Computed values

At the r2SCAN level, Cr2NbC2 (R-3m) (+1.5% uniaxial strain along [1-100], other dimensions held) shows a density of states within about 0.2 eV of the Fermi level of 0.931 states/eV per atom, an energy relative to the unstrained cell of 3.385 meV/atom and a uniaxial stress, positive in tension of 6.559 GPa.
At the r2SCAN+rVV10 level, Al5CoY (P4/mmm) (+2% uniaxial strain along [100]) shows a density of states within about 0.2 eV of the Fermi level of 0.259 states/eV per atom, an energy relative to the unstrained cell of 4.069 meV/atom and a uniaxial stress, positive in tension of 3.908 GPa.